Simulation summary

crystal  symmetry  theory  mean distance from Ni to its 11 nearest neighbours [Å]  mean distance from Co to its 11 nearest neighbours [Å]
monoclinic Al4Cu2NiCoPt2  Cm  r²SCAN  2.580  2.562